DFT results

Task: estimate the MACE-MPA-0 (machine-learned potential) result for NiBiO4 (space group I41md).
Answer: lowest Γ-point phonon frequency excluding acoustic modes (imaginary reported as negative) 86.64 cm^-1